Calculated properties

- F on O's site in amorphous In-Ga-Zn oxide (In:Ga:Zn = 10:1:1), at an O site originally bonded to In at 2.08 Å, Zn at 2.09 Å, In at 2.11 Å, In at 2.52 Å: HSE06 (relaxed in HSE06) (remark: a learned potential made the glass; not checked against measurements; one site in one model; may include the glass's own relaxation; the ion has left its site, so it's more like an interstitial near a neutral vacancy) (+/−) level's depth below the conduction band minimum -0.98 eV
- a free-standing (010) film of 2 cation layers cut from polar orthorhombic (Pca21) ZrO2, polar axis c, with 2 H2O taken up on each face per 27 Å² cell: HSE06 on r²SCAN+rVV10 geometries (remark: the same calculation in r2SCAN+rVV10 missed its lab check; rough, as the bare film leaves this phase) adsorption energy per H$_{2}$O relative to the bare film (negative if favorable) -0.991 eV
- alpha-Al2O3 [R-3c], vacancy of O next to interstitial H, charge 0, spin 1/2, about C1 symmetry, nucleus: O with 4 Al at 1.85 to 1.96 Å, 1.87 Å from the atom with the most spin: r²SCAN on HSE06 geometries (remark: this charge is never the stable one; in a test radical the isotropic part was over 25% off the all-electron value) isotropic ¹⁷O hyperfine constant A$_{iso}$ -43.6 MHz, oxygen-17 anisotropic hyperfine constant b, defined by A∥ = a + 2b -3.78 MHz
- ZnO [P63mc], slip by 1/3[1-100] on (0001), in the glide set: HSE06 on r²SCAN geometries (remark: not checked against measurements) unstable stacking fault energy γ$_{usf}$ with relaxation only normal to the slip plane 1020 mJ/m², generalized stacking fault energy (GSFE) at the end of the slip path, relaxed only normal to the fault plane 82.3 mJ/m²